compound  symmetry  system  functional  remark  effective diffusion activation energy at 300 °C, Co-site vacancy mechanism, E_f + Em [eV]  effective diffusion activation energy at 300 °C, Si-site vacancy mechanism, E_f + Em [eV]  Q_eff (300 °C, Co antisite-vacancy pair, formation + migration) [eV]  Q_eff (300 °C, Si antisite-vacancy pair, formation + migration) [eV]  Q_eff (300 °C, Co interstitial, formation + migration) [eV]  Q_eff (300 °C, Si interstitial, formation + migration) [eV]
cobalt monosilicide  P2_13  0.2 at.% excess Co  PBEsol + dilute-defect thermodynamics  the same calculation in r2SCAN missed its lab check on diffusion in compounds  5.38  2.26  2.24  10.62  5.14  7.86